DFT results

1. galena (lead sulfide) [Fm-3m, cubic]: AM05 harmonic average of the effective mass of holes over crystal directions 0.126 m0 [measured: hole mass 0.1 m_e]
2. Sn3PtSe8 [C2/m], +1% biaxial strain in the (001) plane: DFT-r2SCAN harmonic average of the effective mass of holes over crystal directions 0.331 m0
3. LuO7Si2Y [C2/m, monoclinic], -1% (100) biaxial strain: DFT-r2SCAN harmonic average of the effective mass of holes over crystal directions 2.800 m0, strain energy 2.033 meV per atom, average in-plane stress (tensile positive) -2.250 GPa
4. TaSbO5 [Pm], +0.8% biaxial strain in the (100) plane: DFT (LDA) harmonic average of the effective mass of holes over crystal directions 1.931 m0, strain energy 1.354 meV per atom, average in-plane stress (tensile positive) 2.261 GPa